Calculated properties

Calculations on a surface Ni atom (bonded to 4 Si, and to C of the adsorbate; 0.1 Å above the adsorbate-free surface's top heavy atom) beside intact adsorbed Co(CO)3(NO) on bare NiSi (010) substrate (Pnma axes, b < a, c) (coverage 0.89 × 10¹⁴ cm⁻²) with r2SCAN ΔSCF on r2SCAN+rVV10 geometries (remark: its lab check passed, but had no case like this; the thin slab distorts; the surface is metastable, as it has a lower form; partly dissociated, with a bond stretched by over 18%; a bond of the surface opens) yield a core-level Ni 2p3/2 binding-energy shift (relative to the substrate's own line) of -0.47 eV, an initial-state part of the Ni 2p3/2 shift (relative to the substrate's own line) of -0.42 eV and a final-state (screening) part of the Ni 2p3/2 shift (relative to the substrate's own line) of -0.05 eV.